First-principles data

* EuNb2O6 (Pnma): DFT-r2SCAN Eu-site Vzz 12.5 ×10²¹ V/m², EFG asymmetry parameter η at the Eu site 0.04, magnitude of the Eu quadrupole coupling constant 274 MHz, highest NQR transition frequency for Eu 82.1 MHz, Nb-site Vzz -5.42 ×10²¹ V/m², EFG asymmetry parameter η at the Nb site 0.69
* SrYMg2 (P4/mmm): DFT-r2SCAN Mg-site Vzz 0.00 ×10²¹ V/m²
* FrCuO (Cmcm): r2SCAN+rVV10 O-site Vzz -6.29 ×10²¹ V/m², EFG asymmetry parameter η at the O site 0.26, magnitude of the O quadrupole coupling constant 3.89 MHz, highest NQR transition frequency for O 1.15 MHz
* In4Sb2S9 (P-3c1): DFT-r2SCAN Sb-site Vzz 0.57 ×10²¹ V/m², EFG asymmetry parameter η at the Sb site 0.00, magnitude of the Sb quadrupole coupling constant 7.43 MHz, highest NQR transition frequency for Sb 2.23 MHz
* V2MoSiO6 (P1): r2SCAN+U Mo-site Vzz -2.74 ×10²¹ V/m², EFG asymmetry parameter η at the Mo site 0.59, magnitude of the Mo quadrupole coupling constant 1.46 MHz, highest NQR transition frequency for Mo 0.413 MHz, Si-site Vzz 0.94 ×10²¹ V/m², EFG asymmetry parameter η at the Si site 0.85
* Th2Pd2In (P4/mbm): DFT-r2SCAN Th-site Vzz 3.27 ×10²¹ V/m², EFG asymmetry parameter η at the Th site 0.49, magnitude of the Th quadrupole coupling constant 246 MHz, highest NQR transition frequency for Th 70.6 MHz, Pd-site Vzz 12.4 ×10²¹ V/m², EFG asymmetry parameter η at the Pd site 0.33
* Fr2SnBi2 (Ibam): r2SCAN+rVV10 Fr-site Vzz 15.5 ×10²¹ V/m², EFG asymmetry parameter η at the Fr site 0.42, Sn-site Vzz -0.89 ×10²¹ V/m², EFG asymmetry parameter η at the Sn site 0.67, Bi-site Vzz -82.5 ×10²¹ V/m², EFG asymmetry parameter η at the Bi site 0.48
* MnPtPaO6 (C2/c): DFT-r2SCAN Mn-site Vzz -2.47 ×10²¹ V/m², EFG asymmetry parameter η at the Mn site 0.60, magnitude of the Mn quadrupole coupling constant 19.7 MHz, highest NQR transition frequency for Mn 5.56 MHz